DFT results

According to HSE12s, orthorhombic GdAlO3 has a largest spin moment on one atom of 6.955 μB. As measured, GdAlO3 (Pnma) has an ordered moment of 6.1 μB (for Gd, below 0.83 of the Néel temperature, neutron diffraction). According to revTPSS, V3Ir5 (space group Amm2, No. 38) has a calculated band gap of 0.00 eV. At the SOGGA level, a (100)-oriented YFe2GeP surface (space group I4mm, No. 107) (slab thickness = 5.8 Å) (remark: doubtful) shows a work function of 4.16 eV. At the PBEsol level, Ag4Hg2SiGeS6Te2 (space group Pm) shows a formation energy of -0.22 eV per atom. According to r2SCAN, a Pb_{Si} center (site 4 of 4) in Sn3Si4Ge7 (space group Imm2, No. 44) (substituted fraction x = 1/8) has a lattice constant a of 4.123 Å, a lattice constant b of 4.126 Å, a lattice constant c of 41.05 Å, a mean distance from the doped site to its 4 nearest neighbours of 2.675 Å and a change in volume per atom of 2.744 %. At the HSE06 level, Pb3SeSTe (space group C2/c, No. 15) shows a mean distance from S to its 6 nearest neighbours of 3.045 Å and a mean distance from Se to its 6 nearest neighbours of 3.108 Å. According to PBEsol+DMFT, Hf3TaMn4 (space group P4/mmm, No. 123) has a largest lasting moment of a d shell in the paramagnet of 0.795 μB and a largest instantaneous moment of a d shell of 2.065 μB. According to r2SCAN, SrPbCuO3 (space group C2/c, No. 15) has a mean distance from Sr to its 7 nearest neighbours of 2.607 Å and a mean distance from Pb to its 7 nearest neighbours of 2.620 Å. At the r2SCAN+D3(BJ) level, a sheet of RhSbS3 (space group P21/m) (2 layers) shows a cleavage energy of 0.35 J/m². According to MACE-MPA-0 (machine-learned potential), MgCd2Zn3S6 (space group P31m, No. 157) has a formation energy of -0.84 eV per atom. According to HSE06+D3(BJ), a 2D form of IrNiSe4 (space group C2/m, No. 12) (1-layer slab) has a work function of 5.59 eV. According to PBEsol, a (110)-oriented TaFe surface (space group Pm-3m, No. 221) (slab thickness = 8.6 Å) has a surface energy of 2.58 J/m². According to vdW-DF-cx, TaV2 Laves phase (space group Fd-3m, No. 227) has a density of states within about 0.4 eV of the Fermi level of 1.368 states/eV per atom. At the HSE06 level, Y3RhAl3Sn2 (space group P31m, No. 157) shows a density of states within about 0.4 eV of the Fermi level of 0.261 states/eV per atom. According to PBEsol, Cu substituting for Pd (site 1 of 4) in Pd9Au2Zn (space group P4/mmm) (1 in 18) has a density of states within about 0.4 eV of the Fermi level of 1.011 states/eV per atom. According to r2SCAN, Ag (space group Fm-3m) has a lattice constant a of 4.103 Å, a density of 10.37 g/cm³, a mean distance to the nearest neighbour of 2.901 Å and a shortest distance between two atoms of 2.901 Å. As measured, Ag (Fm-3m) has a = 4.09 Å (fcc, 300 K, derived from recommended density) and a density of 10.5 g/cm³ (pure). According to HSE06, a Ta_{V} center in VAl4O7 (space group Cmcm, No. 63) (substituted fraction x = 1/4) (remark: doubtful) has a calculated widest gap near the Fermi level of 1.276 eV. According to rev-vdW-DF2, a (11-20)-oriented InGa3BP5 surface (space group R3m, No. 160) (slab thickness = 7.6 Å) (remark: doubtful: it includes the strain energy of another functional's geometry) has a surface energy of 0.63 J/m². According to MACE-MPA-0 (machine-learned potential), Nb6Ta5Ti (space group Immm, No. 71) has a volume of 18.2 Å³ per atom. According to PET-OMat-S (machine-learned potential), Fe3Al (space group P63/mmc, No. 194) has a volume of 12.1 Å³ per atom. According to PBEsol, a (100)-oriented HfAsP surface (space group P4/nmm, No. 129) (slab thickness = 3.6 Å) has an ionization energy of 4.95 eV. At the rVV10 level, In4S3Se3 (space group Pm, No. 6) shows an electron effective mass of 0.14 electron masses. According to rSCAN, a Se_{Pb} (q = 0) center in PbSe (space group P-3m1, No. 164) (Pb-rich case, periodic cell with 36 atoms) (remark: doubtful: the cell's symmetry or starting geometry may have kept it from a lower structure) has a formation energy of 4.34 eV. At the HSE06 level, a Ti_{Hf} center (site 2 of 2) in Hf2Pt3Ni3 (space group P63/mmc, No. 194) (substituted fraction x = 1/12) shows a substitution energy of 0.71 eV.